DFT results

orthorhombic Ti3TaCo4Al4 (Pmm2, no. 25) by EAM (force field) (remark: doubtful: it relaxed to a cell whose proportions differ from the given one's by over 8%) => mean atomic volume 15.0 Å³/atom
monoclinic Ca4AgPd3Zn2 (C2, no. 5) by HSE06 hybrid DFT => mean atomic volume 22.4 Å³/atom